| formula | space group | method | bare conduction-electron plasma energy E_p [eV] | smallest eigenvalue of the unscreened plasma frequency tensor [eV] | lowest plasmon excitation energy [eV] | Q_LSP (−ε′/ε″) at 633 nm | absorptance averaged over the solar spectrum in the opaque limit [%] | light transmittance τ_v of a 10 nm layer [%] |
|---|---|---|---|---|---|---|---|---|
| hexagonal intermetallic Ca3Mg2Pd3 | P6_3/mcm, #193 | DFT (r2SCAN) | 3.46 | 3.22 | 8.18 | 1.5 | 30 | 50 |
| tetragonal intermetallic Y3Rh2Ir | P4/mmm, #123 | DFT (r2SCAN) | 3.93 | 3.67 | 10.60 | 0.68 | 38 | 47 |